transition-state theory on r2SCAN+rVV10 gives W/Ta(100) (single adatom) (remark: this method missed its lab check on barriers) an adatom hop rate per path along the easy diffusion direction at 25 °C of 1.3e-13 s⁻¹, an adatom hop rate per path along the easy diffusion direction at 100 °C of 1.6e-08 s⁻¹, an adatom hop rate per path along the easy diffusion direction at 250 °C of 0.010 s⁻¹ and an adatom hop rate per path along the easy diffusion direction at 400 °C of 17 s⁻¹.
transition-state theory on PBEsol gives S/Rh(110) (single adatom) (remark: the same calculation in r2SCAN+rVV10 missed its lab check on barriers) an adatom hop rate per path along the easy diffusion direction at 25 °C of 57000 s⁻¹, an adatom hop rate per path along the easy diffusion direction at 100 °C of 1.8e+06 s⁻¹, an adatom hop rate per path along the easy diffusion direction at 250 °C of 9.4e+07 s⁻¹ and an adatom hop rate per path along the easy diffusion direction at 400 °C of 8.3e+08 s⁻¹.
transition-state theory on HSE06//r2SCAN+rVV10 with r2SCAN+rVV10's prefactor predicts that one adsorbed lead atom on a dimerized Si(100)-(2×1) surface whose dimer atoms each carry a single chlorine atom (remark: the same calculation in r2SCAN+rVV10 missed its lab check on barriers; the adatom is metastable, as it's lower once it enters or rearranges the surface; may depend on the cell and k-mesh) has an adatom hop rate per path along the easy diffusion direction at 25 °C of 1.3 s⁻¹, an adatom hop rate per path along the easy diffusion direction at 100 °C of 310 s⁻¹, an adatom hop rate per path along the easy diffusion direction at 250 °C of 170000 s⁻¹ and an adatom hop rate per path along the easy diffusion direction at 400 °C of 5.4e+06 s⁻¹.
transition-state theory on RPBE with r2SCAN+rVV10's prefactor predicts that P/Cu(110) (single adatom) (remark: the same calculation in r2SCAN+rVV10 missed its lab check on barriers) has an adatom hop rate per path along the easy diffusion direction at 25 °C of 1e+06 s⁻¹, an adatom hop rate per path along the easy diffusion direction at 100 °C of 2.2e+07 s⁻¹, an adatom hop rate per path along the easy diffusion direction at 250 °C of 7.3e+08 s⁻¹ and an adatom hop rate per path along the easy diffusion direction at 400 °C of 5e+09 s⁻¹.
transition-state theory on r2SCAN+rVV10 gives isolated Cu(ads) on biaxially strained Al(111) (ε = −1.5%, compressive) (remark: not checked against measurements; only a scale, as the barrier is under 3 kT) an adatom hop rate per path along the easy diffusion direction at 25 °C of 4.1e+11 s⁻¹, an adatom hop rate per path along the easy diffusion direction at 100 °C of 5.8e+11 s⁻¹, an adatom hop rate per path along the easy diffusion direction at 250 °C of 8.6e+11 s⁻¹ and an adatom hop rate per path along the easy diffusion direction at 400 °C of 1.1e+12 s⁻¹.
transition-state theory on r2SCAN+rVV10 predicts that Mn/Au(111) (single adatom) (remark: this method missed its lab check on barriers; only a scale, as the barrier is under 3 kT) has an adatom hop rate per path along the easy diffusion direction at 25 °C of 1.7e+11 s⁻¹, an adatom hop rate per path along the easy diffusion direction at 100 °C of 2.9e+11 s⁻¹, an adatom hop rate per path along the easy diffusion direction at 250 °C of 5.3e+11 s⁻¹ and an adatom hop rate per path along the easy diffusion direction at 400 °C of 7.4e+11 s⁻¹.
transition-state theory on PBEsol with r2SCAN+rVV10's prefactor gives isolated Al(ads) on biaxially strained W(110) (ε = −1.5%, compressive) (remark: not checked against measurements) an adatom hop rate per path along the easy diffusion direction at 25 °C of 4200 s⁻¹, an adatom hop rate per path along the easy diffusion direction at 100 °C of 280000 s⁻¹, an adatom hop rate per path along the easy diffusion direction at 250 °C of 3.4e+07 s⁻¹ and an adatom hop rate per path along the easy diffusion direction at 400 °C of 4.8e+08 s⁻¹.
transition-state theory on RPBE with rev-vdW-DF2's prefactor gives a single Hf adatom on bare Ti-terminated TiN(111) (remark: the same calculation in r2SCAN+rVV10 missed its lab check on barriers; the program warned about an electronic state; the slab's magnetism may be an artefact) an adatom hop rate per path along the easy diffusion direction at 25 °C of 3.8e+09 s⁻¹, an adatom hop rate per path along the easy diffusion direction at 100 °C of 1.2e+10 s⁻¹ and an adatom hop rate per path along the easy diffusion direction at 250 °C of 4.4e+10 s⁻¹.
transition-state theory on RPBE with r2SCAN+rVV10's prefactor gives Bi/Mg(0001) (single adatom) (remark: the same calculation in r2SCAN+rVV10 missed its lab check on barriers; only a scale, as the barrier is under 3 kT) an adatom hop rate per path along the easy diffusion direction at 100 °C of 1e+11 s⁻¹, an adatom hop rate per path along the easy diffusion direction at 250 °C of 2.1e+11 s⁻¹ and an adatom hop rate per path along the easy diffusion direction at 400 °C of 3.1e+11 s⁻¹.
transition-state theory on HSE06//r2SCAN+rVV10 with r2SCAN+rVV10's prefactor gives an isolated Nb adatom on a 1T-SnS2 monolayer (remark: the same calculation in r2SCAN+rVV10 missed its lab check on barriers) an adatom hop rate per path along the easy diffusion direction at 25 °C of 3.2e-07 s⁻¹, an adatom hop rate per path along the easy diffusion direction at 100 °C of 0.0025 s⁻¹, an adatom hop rate per path along the easy diffusion direction at 250 °C of 68 s⁻¹ and an adatom hop rate per path along the easy diffusion direction at 400 °C of 20000 s⁻¹.
transition-state theory on r2SCAN+rVV10 predicts that Sn/Re(0001) (single adatom) (remark: this method missed its lab check on barriers; only a scale, as the barrier is under 3 kT) has an adatom hop rate per path along the easy diffusion direction at 400 °C of 1.5e+11 s⁻¹.
transition-state theory on PBEsol with r2SCAN+rVV10's prefactor gives the Ta monomer on monolayer WS2 (remark: the same calculation in r2SCAN+rVV10 missed its lab check on barriers; a closer site of lower spin may have been missed; the adatom is metastable, as it's lower once it enters or rearranges the surface) an adatom hop rate per path along the easy diffusion direction at 25 °C of 0.016 s⁻¹, an adatom hop rate per path along the easy diffusion direction at 100 °C of 13 s⁻¹, an adatom hop rate per path along the easy diffusion direction at 250 °C of 29000 s⁻¹ and an adatom hop rate per path along the easy diffusion direction at 400 °C of 2.1e+06 s⁻¹.
transition-state theory on r2SCAN+rVV10 with PBEsol's prefactor gives Mo/Mo(100), single adatom (remark: this method missed its lab check on barriers; the search for paths was incomplete; a lower route may have been missed; the slab's magnetism may be an artefact) an adatom hop rate per path along the easy diffusion direction at 25 °C of 1.2e-19 s⁻¹, an adatom hop rate per path along the easy diffusion direction at 100 °C of 2.5e-13 s⁻¹, an adatom hop rate per path along the easy diffusion direction at 250 °C of 3.9e-06 s⁻¹ and an adatom hop rate per path along the easy diffusion direction at 400 °C of 0.038 s⁻¹.
transition-state theory on r2SCAN+rVV10 gives Zr/Pt(111) (single adatom) (remark: this method missed its lab check on barriers; the program warned about an electronic state) an adatom hop rate per path along the easy diffusion direction at 25 °C of 1.9e+09 s⁻¹, an adatom hop rate per path along the easy diffusion direction at 100 °C of 8.2e+09 s⁻¹, an adatom hop rate per path along the easy diffusion direction at 250 °C of 4.4e+10 s⁻¹ and an adatom hop rate per path along the easy diffusion direction at 400 °C of 1.1e+11 s⁻¹.
transition-state theory on r2SCAN+rVV10 predicts that Pt/Ru(0001) (single adatom, 3% biaxial tensile strain) (remark: not checked against measurements; the prefactor is assumed, and may be tenfold off) has an adatom hop rate per path along the easy diffusion direction at 25 °C of 13000 s⁻¹, an adatom hop rate per path along the easy diffusion direction at 100 °C of 890000 s⁻¹, an adatom hop rate per path along the easy diffusion direction at 250 °C of 1.2e+08 s⁻¹ and an adatom hop rate per path along the easy diffusion direction at 400 °C of 2e+09 s⁻¹.
transition-state theory on rev-vdW-DF2 with r2SCAN+rVV10's prefactor predicts that a single Na adatom on monolayer MoTe2 (remark: the same calculation in r2SCAN+rVV10 missed its lab check on barriers; only a scale, as the barrier is under 3 kT) has an adatom hop rate per path along the easy diffusion direction at 25 °C of 1.4e+11 s⁻¹, an adatom hop rate per path along the easy diffusion direction at 100 °C of 2.3e+11 s⁻¹, an adatom hop rate per path along the easy diffusion direction at 250 °C of 4.2e+11 s⁻¹ and an adatom hop rate per path along the easy diffusion direction at 400 °C of 5.9e+11 s⁻¹.